Simulation summary

crystal	space group	functional	result
TiSi2C3	P3m1	PBEsol	lowest zone-center optical phonon frequency (negative if imaginary) 128.4 cm^-1; mean phonon thermal conductivity κph at a temperature of 300 K 118.8 W/(m·K); lattice contribution to the thermal conductivity normal to the c axis at 300 K 149.8 W/(m·K); κL,c(300 K) 56.85 W/(m·K); mean κ_lat of the monoisotopic crystal at T = 300 K 134.2 W/(m·K)
Al4P3N	R3m	PBEsol	lowest zone-center optical phonon frequency (negative if imaginary) 78.28 cm^-1